formula; symmetry; theory; cell volume per atom [Å³ per atom]
monoclinic Hf2Pt2ZnHg; C2/m, no. 12; DFT-PBEsol; 18
trigonal ordered Cd0.5Hg0.5Te; P3m1, no. 156; Stillinger-Weber (force field); 34